Calculated properties

| formula | symmetry | functional | closest C–H contact distance [Å] | closest C–N contact distance [Å] | closest Pd–Cl contact distance [Å] |
|---|---|---|---|---|---|
| C₂₂H₃₀Cl₄N₈Pd | P1̄ | r²SCAN+rVV10 | 1.08 | 1.16 | 2.31 |